r²SCAN+rVV10 run on benzaldehyde adsorbed on bare TiN(100), 0.86 intact molecules per nm² finished: d_min(C_ads-Ti_surf) = 2.54 Å, d_min(O_ads-Ti_surf) = 1.95 Å, largest change in C-O bond length on adsorption = 0.131 Å, largest change in C-C bond length on adsorption = -0.075 Å, largest change in C-H bond length on adsorption = -0.018 Å